formula & space group & system & theory & calculated energy gap [eV] & observed \\
\hline
monoclinic zinc molybdenum oxide & #14 & biaxial ε∥ = -1%, (001) plane & HISS & 6.52 & unstrained ZnMoO4 (wolframite, P2/c): band gap 3.22 eV \\
Al3N2As & Cm & - & HSE06 & 0.00 & - \\